DFT results

| Crystal | Symmetry | System | Method | Valence band maximum below the vacuum level [eV] |
|---|---|---|---|---|
| hexagonal LaH3O3 | P63/m | (0001) surface, 7.6 Å film | r2SCAN+D3(BJ)+SOC | 5.83 |